DFT results

r²SCAN+rVV10 predicts that Tl2Ac2HfS6 (C2/m) has a calculated band gap of 1.90 eV.
r²SCAN+U predicts that Pb2VF8 (C2/m) has an electron mass (along c) of 15 m_e.
r²SCAN predicts that LaVSn (#129) has a field gradient Vzz (La) of 3.62 ×10²¹ V/m², a field gradient's asymmetry (La) of 0.00, a quadrupole coupling size (La) of 18.0 MHz, a highest NQR line (La) of 3.87 MHz, a field gradient Vzz (V) of -1.75 ×10²¹ V/m² and a field gradient's asymmetry (V) of 0.00.
r²SCAN gives Ca2Mg2Cu3 (C2/m) a unscreened plasma energy of free electrons of 4.46 eV, a least unscreened plasma energy over polarisations of 3.60 eV, a lowest plasmon of 10.29 eV, a plasmonic quality −ε1/ε2 at 633 nm of 1.6, a sunlight absorbed by an opaque piece of 23 % and a daylight through a 10 nm film of 47 %.